{"compound": "Lu2PS", "space_group": "I41/amd", "method": "phonons alone in r2SCAN, at 300 K", "electron mean free path λ at 300 K (r2SCAN) [nm]": 11.2}
{"compound": "TlSc5Te8", "space_group": "C2/m", "method": "HSE06", "theoretical minimum direct band gap [eV]": 1.15}
{"compound": "MgHg2ZnS4", "space_group": "Pmn21", "method": "r2SCAN", "E_form [eV per atom]": -0.75}
{"compound": "tetragonal CsN3", "space_group": "I4/mcm", "method": "r2SCAN", "ε∞": 2.54, "frequency of the lowest-lying optic mode at the zone centre [cm-1]": 46, "maximum zone-center phonon frequency with LO-TO splitting [cm-1]": 2143}
{"compound": "Cd2V2O7", "space_group": "C2/m", "method": "r2SCAN", "low-frequency dielectric constant": 12.0}
{"compound": "CaTaN2", "space_group": "Fd-3m", "method": "r2SCAN, from the optical spectrum", "conduction-electron plasma energy [eV]": 4.27}
{"compound": "SnS", "space_group": "P63/mmc", "method": "r2SCAN", "D_calc [g cm⁻³]": 5.01, "E_hull (compound itself excluded from the hull) [meV atom⁻¹]": 178, "density of states at the Fermi energy [per eV per atom]": 0.13, "expt.": "SnS (herzenbergite, Pnma): density 5.2 g/cm³ (from X-ray cell)"}
{"compound": "CuGaGe2P4", "space_group": "I-42m", "method": "HSE06", "theoretical minimum direct band gap [eV]": 0.94, "D_calc [g cm⁻³]": 4.29}